Crystal, Case, Method, Remark, Result
amorphous phase of SiO2, "one CH4 molecule, at one cell's bottleneck, in a ring of 9 Si and 9 O atoms, centred 2.59 Å from the nearest atom of the undisturbed glass, closest contact H to O 2.31 Å", r2SCAN on r2SCAN+rVV10 geometries, not checked against measurements; a learned potential made the glass, "permeation barrier (highest point on the lowest-barrier path through the glass, relative to the free gas) 0.46 eV; diffusion barrier (highest point on the lowest-barrier path through the glass, relative to the lowest-energy site) 0.55 eV"
methyl-terminated OSG (SiCOH) with Me/Si ≈ 0.67 (Si27C18O45H54 cell), "one NO molecule, at one cell's bottleneck, centred 1.74 Å from the nearest atom of the undisturbed glass, closest contact O to H 2.51 Å", r2SCAN+rVV10, "not checked against measurements; the glass is a bond-switching model; the search can miss sites where the gas takes an electron or reacts; what the saddle joins is unconfirmed; the top is approximate, as no saddle converged", "permeation barrier (highest point on the lowest-barrier path through the glass, relative to the free gas) -0.10 eV; ZPE correction to the activation energy of permeation 0.02 eV"